Task: estimate the DFT (r2SCAN) result for Au3Ni4In2 in C2/m (-1% equibiaxial strain in (001)).
Answer: density of electronic states g(E) within roughly 0.2 eV on either side of the Fermi level 0.457 states/eV per atom, strain energy per atom 2.128 meV/atom and mean biaxial stress (tension positive) -2.404 GPa

Task: estimate the rSCAN result for Ne in Im-3m (remark: doubtful).
Answer: hole effective mass (harmonic mean over directions) 5.758 m_e

Q: What does DFT (r2SCAN) give for V3SnGe5 in C2?
A: The heat of formation is 0.0 eV/atom.

Task: estimate the hybrid DFT (HSE06) result for Cd2Mg6S5Te3 in P3m1 (+0.5% biaxial strain in the (0001) plane).
Answer: calculated VBM–CBM gap 1.4 eV